Computed values

revTPSS predicts that CsRbKScH6 in #216 (remark: doubtful: it includes the strain energy of another functional's geometry) has an energy of mixing ΔE_mix (reference states: Rb2KScH6 and Cs2KScH6, both in space group Fm-3m) of 1.044 meV per atom.